Calculated properties

Crystal, Symmetry, Functional, Result
tetragonal ZnCN2, "I-42d, No. 122", "the study of doping limits (r2SCAN, against HSE06's band edges)", n-type Fermi-level pinning position below the conduction band edge 0.80 eV; p-type Fermi-level pinning energy above the valence-band maximum 1.35 eV; larger of the n-type and p-type doping limits 1.35 eV
tetragonal Ag2CdSnTe4, "I-42m, No. 121", "the study of doping limits (r2SCAN+rVV10, against HSE06's band edges)", n-type Fermi-level pinning position below the conduction band edge 0.12 eV; p-type Fermi-level pinning energy above the valence-band maximum 0.07 eV
Cu2CdSnTe2Se2, Fmm2, "the study of doping limits (r2SCAN+rVV10, against HSE06's band edges)", n-type Fermi-level pinning position below the conduction band edge 0.13 eV; p-type Fermi-level pinning energy above the valence-band maximum -0.10 eV; doping limit (lesser of n-type and p-type) -0.10 eV
tetragonal NaCuO, "I4/mmm, No. 139", "the study of doping limits (r2SCAN, against HSE06's band edges)", n-type Fermi-level pinning position below the conduction band edge -0.05 eV; p-type Fermi-level pinning energy above the valence-band maximum -0.33 eV
orthorhombic LiInS2, "Pna2_1, No. 33", "the study of doping limits (r2SCAN, against HSE06's band edges)", n-type Fermi-level pinning position below the conduction band edge -0.04 eV
hexagonal Al4SiC4, -, "the study of doping limits (r2SCAN, against HSE06's band edges)", n-type Fermi-level pinning position below the conduction band edge 0.81 eV
orthorhombic CaGa2Te4, "Cccm, No. 66", "the study of doping limits (r2SCAN+rVV10, against HSE06's band edges)", n-type Fermi-level pinning position below the conduction band edge -0.29 eV; p-type Fermi-level pinning energy above the valence-band maximum 0.11 eV
orthorhombic SbO(AsO4), "P2_12_12_1, No. 19", "the study of doping limits (r2SCAN, against HSE06's band edges)", n-type Fermi-level pinning position below the conduction band edge -1.15 eV; p-type Fermi-level pinning energy above the valence-band maximum 1.33 eV